{"compound": "monoclinic SrCuSbTe3", "space_group": "P21/m", "method": "r²SCAN+rVV10", "mean atoms-in-molecules (AIM) charge on Sr [e]": 1.46, "mean atoms-in-molecules (AIM) charge on Cu [e]": 0.13, "mean atoms-in-molecules (AIM) charge on Sb [e]": 0.74, "mean atoms-in-molecules (AIM) charge on Te [e]": -0.78}
{"compound": "orthorhombic Ta3V", "space_group": "Cmcm", "method": "r²SCAN", "mean atomic volume [A^3/atom]": 17.2}
{"compound": "monoclinic C13H9FN2O4", "space_group": "P21", "method": "r²SCAN+rVV10", "mean atomic volume [A^3/atom]": 9.5}
{"compound": "monoclinic CrPd2Pt8", "space_group": "C2/m", "method": "r²SCAN", "E_f [eV per atom]": -0.15}